Calculated properties

| Crystal | Space group | System | Functional | Remark | Result |
|---|---|---|---|---|---|
| Y6ScInN8 | C2/m | +1.2% uniaxial strain along [001] | PET-MAD-S 1.6 (machine-learned potential) | - | mean atomic volume 14.1 A^3/atom |
| BiTaO4 | Pmn21 | - | SevenNet-l3i5 (machine-learned potential) | - | enthalpy of formation -2.05 eV/atom |
| PtPd2Ni5Si8 | Pm, #6 | -1.5% biaxial strain in the (100) plane | PBEsol | - | cell parameter a 5.383 Å; cell length b 3.339 Å; lattice parameter c 11.32 Å; ρ 7.557 g/cm^3; mean nearest-neighbour distance 2.303 Å; distance from platinum to the closest atom in its first coordination shell 2.382 Å |
| Sr2Cu3O5 | Immm, #71 | -3% biaxial strain in the (100) plane | PBEsol | - | longest Sr–neighbour distance in the first coordination sphere 2.713 Å; out-of-plane strain normal to (100) 3.086 % |
| Mo2ZrVSe8 | P-3m1, #164 | - | r²SCAN+rVV10 | - | net magnetic moment μ 0.10 μB/atom |
| TaS2 | - | sheet, +1.6% biaxial strain in its plane | BLYP | without LO-TO splitting | highest optical phonon frequency at Γ 341 1/cm |
| ordered GaSe0.75S0.25 | P3m1, #156 | - | PET-OMAD-S+D3(BJ) (machine-learned potential) | - | enthalpy of formation -0.56 eV/atom |
| Pr2MgSnO6 | P4/mmm, #123 | - | PBEsol | - | ρ 6.991 g/cm^3; mean nearest-neighbour distance 2.097 Å; cell parameter a 3.945 Å; lattice parameter c 7.951 Å; ⟨dNN⟩ (Pr site, 12-fold coordination) 2.806 Å |